Computed values

formula & symmetry & system & theory & remark & result \\
\hline
CsRb3TeHI & Imm2 & +1.5% shear strain between [100] and [010] & r²SCAN+D4 & - & average ε$_{∞}$ 3.188; isotropically averaged refractive index n(λ → ∞) 1.786 \\
hafnium gallium antimonide (Hf$_{2}$GaSb$_{3}$) & P$\bar{4}$m2 & in the Hf$_{2}$SnSb$_{3}$ lattice & GGA-PBEsol & - & density of states N(E) averaged over approximately E$_{F}$ ± 0.2 eV 0.453 states/eV per atom; ħω_p (directional average) 3.630 eV; Drude ħω_p (ab-plane component) 4.129 eV; ρ × λ (directional average) 20.77 10⁻¹⁶ Ω m²; bulk resistivity × MFP, basal plane 16.26 10⁻¹⁶ Ω m² \\
WC-type zirconium monosulfide & - & - & PET-MAD-S 1.6 (machine-learned potential) & - & ΔH$_{f}$ -1.9 eV per atom \\
ZnGePAs & R3m & - & r²SCAN & metallic, and in good metals electrons carry most of the heat; the lattice part leaves out scattering by electrons, so may be too high & lowest q = 0 optical phonon frequency ν$_{opt}$ (minus sign if imaginary) 70.12 cm⁻¹; lattice thermal conductivity (κ$_{xx}$ + κ$_{yy}$ + κ$_{zz}$)/3 at 300 K 21.66 W/m·K; κ$_{lat}$ ⊥ c at 300 K 26.18 W/m·K; lattice thermal conductivity κ$_{L}$ along c at 300 K 12.62 W/m·K; orientation-averaged phonon thermal conductivity at 300 K for isotopically pure material 23.09 W/m·K \\